Computed values

Compound  Space group  Case  Theory  Remark  Result
w-GaN:Sc with Sc at 50% of cation sites, filling adjacent (0001) cation layers successively  -  stress-free conditions, Ga<sub>24</sub>Sc<sub>24</sub>N<sub>48</sub> computational cell, concerted polarization reversal of the whole cell via the layered hexagonal geometry  r2SCAN+rVV10  this method missed its lab check; real films switch at far lower fields  intrinsic coercive field from the path's steepest slope (forward) 16.0 MV/cm; intrinsic coercive field from the path's steepest slope (backward) 16.0 MV/cm
fluorite-type CoSi2  Fm-3m  vanadium (V, which isn't a vacancy) on Co's site  PBEsol  not checked against measurements  change in formation energy at a hydrostatic volume change of -1.5% 126 meV; change in formation energy at a hydrostatic volume change of +1.5% -125 meV; change in formation energy at -2% biaxial strain in the (001) plane in the most favourable orientation -80 meV; change in formation energy at +2% biaxial strain in the (001) plane in the most favourable orientation -501 meV; change in formation energy at -1% strain under uniaxial stress along [100] in the most favourable orientation -105 meV; change in formation energy at +1% strain under uniaxial stress along [100] in the most favourable orientation -82 meV
InAl7N8  Cm  Ir on Al's site, an ordered alloy, on the 4b site with 4 N neighbours at a mean 1.90 Å  r2SCAN  this charge state isn't settled  Bader charge of the Ir atom (defect charge -1) 0.48 e; Bader charge of the Ir atom (defect charge -2) -0.08 e
(101) surface of α-cristobalite SiO<sub>2</sub> with a single-silanol density of 4.9 nm⁻²  -  etch step (*O)3SiBr + HCl(g) → (*O)3SiCl + HBr(g) (HCl replacing Br), A<sub>cell</sub> = 1.63 nm²  HSE06-D3(BJ)//r2SCAN+rVV10 with a ωB97M-V cluster correction  not checked against measurements  adsorption energy before reaction (negative if bound) -0.46 eV; reaction energy (from the separated reactants to the separated products) -0.03 eV; reaction energy (from the separated reactants to the adsorbed products, before desorption) -0.35 eV; desorption energy of the gaseous product 0.32 eV
GeHI + H channel of gas-phase GeH<sub>2</sub>I dissociation  -  -  r2SCAN-D4//ωB97X-D3(BJ)  not checked against measurements  bond dissociation energy at 0 K 2.06 eV
amorphous In-Ga-Zn oxide (In:Ga:Zn = 4:1:1)  -  In atom (neighbours O at 2.16, 2.20, 2.20, 2.31 and 2.44 Å; H at 1.86 Å; nearest metal In at 3.09 Å; 1.86 Å from the defect) at interstitial H (charge -1; as H on metal; nearest metals In at 1.9 Å, In at 2.2 Å, In at 2.5 Å, In at 2.6 Å and Zn at 3.2 Å)  r2SCAN ΔSCF  not checked against measurements; a learned potential made the glass; usually not the lowest form at this charge; includes a lasting rearrangement of the glass; without the cell's charged background, about 0.2 eV higher per unit of positive charge  core-level In 3d binding-energy shift (relative to its element's mean in the defect-free film) 0.13 eV
amorphous multicomponent oxide with In, Ga and Zn cations in a mole ratio of 1:1:2  -  O atom (bonded to 1 In, 1 Ga and 2 Zn; 2.80 Å from the defect) at an O vacancy holding one H (charge -1; as H on metal; the missing O was bonded to 2 Ga and 1 Zn; nearest metals Ga at 1.6 Å, Zn at 2.0 Å, In at 3.0 Å, Zn at 3.2 Å and Zn at 3.4 Å)  r2SCAN  such values missed their lab check; a learned potential made the glass; it may ionize in a larger cell; metals trap two of the electrons, and in HSE06 such forms are almost never as stable as charge +1; includes a lasting rearrangement of the glass  quadrupole coupling C_Q of ¹⁷O 2.24 MHz; field-gradient asymmetry η 0.52
amorphous multicomponent oxide with In, Ga and Zn cations in a mole ratio of 10:1:1  -  O atom (bonded to 3 In; 2.85 Å from the defect) at an O vacancy holding one H (charge -1; as H on metal; the missing O was bonded to 3 In; nearest metals In at 2.1 Å, In at 2.1 Å, In at 3.1 Å, In at 3.6 Å and Ga at 3.7 Å)  HSE06 on r2SCAN geometries  such values missed their lab check; a learned potential made the glass; it may ionize in a larger cell; metals trap two of the electrons, and in HSE06 such forms are almost never as stable as charge +1; includes a lasting rearrangement of the glass  quadrupole coupling C_Q of ¹⁷O 5.89 MHz
decomposition of adsorbed CCC to adsorbed C2 and adsorbed atomic carbon on Al-terminated Al<sub>3</sub>Ti(110)  -  -  harmonic transition-state theory on rev-vdW-DF2  this method missed its lab check on barriers; the surface itself rearranges; the barrier may be too low, as DFT didn't follow the whole path  log10 of the forward rate constant in s⁻¹ (200 °C) -11.4; log10 of the forward rate constant in s⁻¹ (300 °C) -7.0; log10 of the forward rate constant in s⁻¹ (400 °C) -4.0; log10 of the backward rate constant in s⁻¹ (300 °C, per site at unit coverages) 5.9
α-Al<sub>2</sub>O<sub>3</sub>(0001) (hydroxylated, bridging OH: 15.3 nm⁻²)  -  band of the bend of OH bonded to two Al and Mo (the 2nd highest in wavenumber of 4 such; one mode per cell) at the reacting site after the step O-H* + MoOCl4 → O-MoOCl3* + HCl, 1.4 nm² per periodic cell  r2SCAN+rVV10  not checked against measurements; the product may have lower forms  infrared intensity (per cell, field normal to the surface) 53 km/mol
non-crystalline Ga<sub>2</sub>O<sub>3</sub>  -  Ga atom (bonded to 5 O at 1.85 to 2.02 Å) (the 2nd highest in coupling of 3 such), quenched structure 2, no defects  r2SCAN  such values missed their lab check; a learned potential made the glass  quadrupole coupling C_Q of ⁷¹Ga -12.5 MHz; field-gradient asymmetry η 0.52
model 2 of the SiO<sub>2</sub>/Si(001) interface  -  Si atom (bonded to 3 Si at 2.35 to 2.41 Å; 0.0 Å from the defect's centre; 0.9 Å into the Si from the interface) at a Si dangling bond (backed by three Si, a model of the Pb1 centre) (charge -1; 0.9 Å into the Si from the interface) in a stack  HSE06 ΔSCF  atoms' shifts narrowly missed their lab check; one small model of the interface; the frozen core made Si's shifts 12% too large in test molecules  core-level Si 2p binding-energy shift (relative to the mean line inside the Si without the defect) -1.53 eV